MACE-MPA-0 (machine-learned potential) predicts that SrMnWO$_{6}$ (No. 149) has a G$_{Hill}$ of 39.28 GPa, a Young's modulus (Voigt–Reuss–Hill average) of 102.4 GPa, a stiffness matrix element C11 of 191.8 GPa, a stiffness matrix element C12 of 87.41 GPa, a stiffness matrix element C13 of 42.78 GPa and a stiffness matrix element C33 of 105.3 GPa.
PET-MAD-S 1.6 (machine-learned potential) predicts that BaAgCl$_{6}$ (No. 12) has a G$_{Hill}$ of 12.98 GPa, a Young's modulus (Voigt–Reuss–Hill average) of 33.85 GPa, a ν$_{VRH}$ of 0.304, a polycrystalline longitudinal sound velocity of 3.568 km/s, a transverse wave speed c$_{T}$ in a polycrystalline solid of 1.894 km/s and a Debye temperature (elastic) of 212.0 K.
PET-OMat-S (machine-learned potential) gives Lu$_{4}$FeZn$_{3}$ (No. 123) a G$_{Hill}$ of 34.74 GPa, a Young's modulus (Voigt–Reuss–Hill average) of 87.91 GPa, a stiffness matrix element C11 of 105.5 GPa, a stiffness matrix element C12 of 34.85 GPa, a stiffness matrix element C13 of 46.00 GPa and a stiffness matrix element C33 of 97.03 GPa.
r2SCAN gives In$_{2}$GaBP$_{4}$ (No. 121) a G$_{Hill}$ of 52.02 GPa, a Young's modulus (Voigt–Reuss–Hill average) of 130.4 GPa, a stiffness matrix element C11 of 132.4 GPa, a stiffness matrix element C12 of 61.29 GPa and a stiffness matrix element C13 of 64.45 GPa.
PET-OMat-S (machine-learned potential) gives CrCo$_{2}$B$_{4}$ (No. 71) a G$_{Hill}$ of 167.4 GPa, a Young's modulus (Voigt–Reuss–Hill average) of 424.6 GPa, a ν$_{VRH}$ of 0.268, a polycrystalline longitudinal sound velocity of 8.952 km/s, a transverse wave speed c$_{T}$ in a polycrystalline solid of 5.039 km/s and a Debye temperature (elastic) of 846.5 K.
SevenNet-l3i5 (machine-learned potential) predicts that Co$_{6}$NiTa$_{2}$Si$_{2}$ (No. 156) has a G$_{Hill}$ of 42.56 GPa, a Young's modulus (Voigt–Reuss–Hill average) of 119.8 GPa, a stiffness matrix element C11 of 307.8 GPa, a stiffness matrix element C12 of 231.8 GPa, a stiffness matrix element C13 of 133.9 GPa and a stiffness matrix element C33 of 336.9 GPa.
PET-MAD-S 1.6 (machine-learned potential) gives Ba$_{2}$Pt$_{2}$Pd$_{2}$Sb$_{3}$ (No. 119) a G$_{Hill}$ of 27.40 GPa, a Young's modulus (Voigt–Reuss–Hill average) of 73.79 GPa, a stiffness matrix element C11 of 120.8 GPa, a stiffness matrix element C12 of 43.57 GPa, a stiffness matrix element C13 of 67.29 GPa and a stiffness matrix element C33 of 131.7 GPa.
EAM (force field) predicts that Co2PtAl4 (Imm2) (remark: doubtful: it relaxed to a cell whose proportions differ from the given one's by over 8%) has a G$_{Hill}$ of 48.68 GPa, a Young's modulus (Voigt–Reuss–Hill average) of 128.8 GPa, a ν$_{VRH}$ of 0.323, a polycrystalline longitudinal sound velocity of 5.181 km/s, a transverse wave speed c$_{T}$ in a polycrystalline solid of 2.651 km/s and a Debye temperature (elastic) of 363.3 K.
MACE-MPA-0 (machine-learned potential) predicts that Mg2NiCd (Fm-3m) has a G$_{Hill}$ of 22.35 GPa, a Young's modulus (Voigt–Reuss–Hill average) of 60.26 GPa, a stiffness matrix element C11 of 76.69 GPa, a stiffness matrix element C12 of 60.97 GPa, a stiffness matrix element C44 of 43.48 GPa and a ν$_{VRH}$ of 0.348.
optPBE-vdW predicts that SrLiP (No. 194) has a G$_{Hill}$ of 37.80 GPa, a Young's modulus (Voigt–Reuss–Hill average) of 88.93 GPa, a stiffness matrix element C11 of 104.8 GPa, a stiffness matrix element C12 of 19.97 GPa and a stiffness matrix element C13 of 23.48 GPa.
HSE06 predicts that Ca$_{2}$VInAl$_{2}$S$_{8}$ (No. 111) has a G$_{Hill}$ of 18.76 GPa, a Young's modulus (Voigt–Reuss–Hill average) of 48.53 GPa, a stiffness matrix element C11 of 56.66 GPa, a stiffness matrix element C12 of 27.32 GPa, a stiffness matrix element C13 of 17.79 GPa and a stiffness matrix element C33 of 127.6 GPa.
PET-OMat-S (machine-learned potential) gives PtAl$_{4}$Ge (No. 123) a G$_{Hill}$ of 26.66 GPa, a Young's modulus (Voigt–Reuss–Hill average) of 72.50 GPa, a stiffness matrix element C11 of 134.4 GPa, a stiffness matrix element C12 of 73.72 GPa, a stiffness matrix element C13 of 74.96 GPa and a stiffness matrix element C33 of 86.50 GPa.
SevenNet-l3i5 (machine-learned potential) predicts that VCoSi (R-3m) has a G$_{Hill}$ of 18.66 GPa, a Young's modulus (Voigt–Reuss–Hill average) of 54.19 GPa, a stiffness matrix element C11 of 231.7 GPa, a stiffness matrix element C12 of 196.3 GPa, a stiffness matrix element C13 of 158.0 GPa and a stiffness matrix element C33 of 222.8 GPa.
r2SCAN predicts that Na$_{2}$BrI (No. 123) has a G$_{Hill}$ of 11.39 GPa, a Young's modulus (Voigt–Reuss–Hill average) of 28.53 GPa, a ΔE (vs. Imma phase) of 5.85 meV per atom, a ν$_{VRH}$ of 0.252 and a polycrystalline longitudinal sound velocity of 3.153 km/s.
PET-MAD-S 1.6 (machine-learned potential) predicts that In$_{3}$Au$_{2}$Sb$_{5}$ (No. 12) has a G$_{Hill}$ of 20.96 GPa, a Young's modulus (Voigt–Reuss–Hill average) of 55.71 GPa, a ν$_{VRH}$ of 0.329, a polycrystalline longitudinal sound velocity of 3.104 km/s, a transverse wave speed c$_{T}$ in a polycrystalline solid of 1.567 km/s and a Debye temperature (elastic) of 176.1 K.
PBEsol predicts that CuBGeS$_{4}$ (No. 82) has a G$_{Hill}$ of 37.26 GPa, a Young's modulus (Voigt–Reuss–Hill average) of 94.49 GPa, a stiffness matrix element C11 of 102.7 GPa, a stiffness matrix element C12 of 33.97 GPa and a stiffness matrix element C13 of 60.23 GPa.
HSE06 predicts that Rb2MnBr4 (I4/mmm) (remark: not the ground state) has a G$_{Hill}$ of 7.73 GPa, a Young's modulus (Voigt–Reuss–Hill average) of 20.15 GPa, a stiffness matrix element C11 of 31.96 GPa, a stiffness matrix element C12 of 7.53 GPa, a stiffness matrix element C13 of 10.91 GPa and a stiffness matrix element C33 of 31.91 GPa.
MACE-MPA-0 (machine-learned potential) gives Ti2CrMo (P4/mmm) a G$_{Hill}$ of 23.20 GPa, a Young's modulus (Voigt–Reuss–Hill average) of 65.58 GPa, a stiffness matrix element C11 of 161.2 GPa, a stiffness matrix element C12 of 127.6 GPa, a stiffness matrix element C13 of 94.54 GPa and a stiffness matrix element C33 of 181.3 GPa.
SevenNet-l3i5 (machine-learned potential) predicts that CaYSe$_{2}$ (No. 166) has a G$_{Hill}$ of 24.91 GPa, a Young's modulus (Voigt–Reuss–Hill average) of 65.02 GPa, a stiffness matrix element C11 of 86.79 GPa, a stiffness matrix element C12 of 33.28 GPa, a stiffness matrix element C13 of 45.71 GPa and a stiffness matrix element C33 of 77.68 GPa.
PBEsol gives WCdBa2O6 (Fm-3m) (constrained to the Ba2ZnWO6 lattice) a G$_{Hill}$ of 77.13 GPa, a Young's modulus (Voigt–Reuss–Hill average) of 205.8 GPa, a stiffness matrix element C11 of 352.4 GPa, a stiffness matrix element C12 of 133.4 GPa and a stiffness matrix element C44 of 60.80 GPa.
PET-OMAD-S (machine-learned potential) predicts that Ag$_{3}$In$_{4}$ (No. 166) has a G$_{Hill}$ of 9.10 GPa, a Young's modulus (Voigt–Reuss–Hill average) of 26.00 GPa, a stiffness matrix element C11 of 68.43 GPa, a stiffness matrix element C12 of 51.96 GPa, a stiffness matrix element C13 of 57.48 GPa and a stiffness matrix element C33 of 91.02 GPa.
PET-OMat-S (machine-learned potential) gives Lu3SnC (Pm-3m) a G$_{Hill}$ of 68.06 GPa, a Young's modulus (Voigt–Reuss–Hill average) of 162.8 GPa, a stiffness matrix element C11 of 197.8 GPa, a stiffness matrix element C12 of 35.12 GPa, a stiffness matrix element C44 of 60.42 GPa and a ν$_{VRH}$ of 0.196.
PET-OMat-S (machine-learned potential) gives In$_{4}$AlAsSb$_{4}$ (No. 160) a G$_{Hill}$ of 19.34 GPa, a Young's modulus (Voigt–Reuss–Hill average) of 49.95 GPa, a stiffness matrix element C11 of 68.35 GPa, a stiffness matrix element C12 of 29.01 GPa, a stiffness matrix element C13 of 20.52 GPa and a stiffness matrix element C33 of 82.12 GPa.
PET-OMAD-S (machine-learned potential) predicts that W3MoN4 (Fmm2) has a G$_{Hill}$ of 114.7 GPa, a Young's modulus (Voigt–Reuss–Hill average) of 310.3 GPa, a highest Γ-point phonon frequency of the simulation cell of 530.0 cm-1, an energy relative to the ordered Imm2 structure of 1.225 meV per atom, a ν$_{VRH}$ of 0.352 and a polycrystalline longitudinal sound velocity of 5.887 km/s.
MACE-MPA-0 (machine-learned potential) gives Ni$_{3}$RhPt$_{2}$ (No. 156) a G$_{Hill}$ of 67.04 GPa, a Young's modulus (Voigt–Reuss–Hill average) of 182.8 GPa, a stiffness matrix element C11 of 369.6 GPa, a stiffness matrix element C12 of 182.9 GPa, a stiffness matrix element C13 of 145.7 GPa and a stiffness matrix element C33 of 327.2 GPa.
MACE-MPA-0 (machine-learned potential) gives Cs$_{3}$K$_{3}$Sb$_{2}$ (No. 166) a G$_{Hill}$ of 2.08 GPa, a Young's modulus (Voigt–Reuss–Hill average) of 5.68 GPa, a stiffness matrix element C11 of 10.68 GPa, a stiffness matrix element C12 of 5.23 GPa, a stiffness matrix element C13 of 3.66 GPa and a stiffness matrix element C33 of 18.09 GPa.
SevenNet-0 (machine-learned potential) predicts that Ti$_{5}$Fe$_{4}$Ir (No. 123) has a G$_{Hill}$ of 22.80 GPa, a Young's modulus (Voigt–Reuss–Hill average) of 65.67 GPa, a stiffness matrix element C11 of 252.4 GPa, a stiffness matrix element C12 of 138.7 GPa, a stiffness matrix element C13 of 152.9 GPa and a stiffness matrix element C33 of 252.7 GPa.
PBEsol gives LaIn$_{2}$BiTe$_{4}$ (No. 10) (remark: doubtful: differences from other cells or methods may come from unequal k-meshes, smearings or other settings) a G$_{Hill}$ of 17.64 GPa and a Young's modulus (Voigt–Reuss–Hill average) of 44.74 GPa.
MACE-MPA-0 (machine-learned potential) gives EuSe2 (I4/mmm) a G$_{Hill}$ of 26.67 GPa, a Young's modulus (Voigt–Reuss–Hill average) of 67.90 GPa, a ΔE (vs. P4/nmm phase) of 9.14 meV per atom, a ν$_{VRH}$ of 0.273, a polycrystalline longitudinal sound velocity of 3.563 km/s and a transverse wave speed c$_{T}$ in a polycrystalline solid of 1.990 km/s.
MACE-MPA-0 (machine-learned potential) gives Hf$_{4}$WN$_{4}$ (No. 87) a G$_{Hill}$ of 109.0 GPa, a Young's modulus (Voigt–Reuss–Hill average) of 284.8 GPa, a stiffness matrix element C11 of 372.7 GPa, a stiffness matrix element C12 of 211.1 GPa, a stiffness matrix element C13 of 137.0 GPa and a stiffness matrix element C33 of 499.1 GPa.
PET-OMat-S (machine-learned potential) predicts that L10 VRh has a G$_{Hill}$ of 94.23 GPa, a Young's modulus (Voigt–Reuss–Hill average) of 246.3 GPa, a stiffness matrix element C11 of 374.9 GPa, a stiffness matrix element C12 of 92.72 GPa, a stiffness matrix element C13 of 163.4 GPa and a stiffness matrix element C33 of 322.7 GPa.
PET-MAD-S 1.6 (machine-learned potential) gives AgScPt2Ga2 (P-3m1) a G$_{Hill}$ of 45.80 GPa, a Young's modulus (Voigt–Reuss–Hill average) of 123.3 GPa, a stiffness matrix element C11 of 245.3 GPa, a stiffness matrix element C12 of 131.7 GPa, a stiffness matrix element C13 of 84.30 GPa and a stiffness matrix element C33 of 158.5 GPa.